First-principles data

- tungsten (W) (#223), substitutional Ti dopant (Ti_W) (14-fold site), 3.12% Ti: HSE06 density of states within about 0.4 eV of the Fermi level 0.336 states/eV per atom
- Hf2NiAl3 (R-3m): WC density of states within about 0.4 eV of the Fermi level 0.802 states/eV per atom
- copper titanium indium selenide (CuTi4InSe8) (#119), neutral vacant Se site (Va_Se) (next to 1 Cu and 3 Ti), 28-atom cell: PBEsol density of states within about 0.4 eV of the Fermi level 0.586 states/eV per atom, spin polarisation near the Fermi level 22.63 %, net spin moment of the cell 4.016 μB, largest spin moment on one atom 0.541 μB
- intermetallic HfWCr4 (#216), Cu incorporated on the Cr sublattice (Cu_Cr), 1 in 16: rMS-RPBEl density of states within about 0.4 eV of the Fermi level 0.909 states/eV per atom
- Ca2AlO4 (I4/mmm): LDA density of states within about 0.4 eV of the Fermi level 0.737 states/eV per atom
- plutonium monoantimonide (PuSb) (#225): r2SCAN density of states within about 0.4 eV of the Fermi level 1.868 states/eV per atom, spin polarisation near the Fermi level 92.01 %, largest spin moment on one atom 4.984 μB [experimental value: ordered moment 0.63 μB (for Pu)]
- intermetallic NiAu3 (#139): HSE06 density of states within about 0.4 eV of the Fermi level 0.313 states/eV per atom
- Sr2AgZn (P4/mmm), neutral Ag interstitial, 32-atom cell: HISS density of states within about 0.4 eV of the Fermi level 0.598 states/eV per atom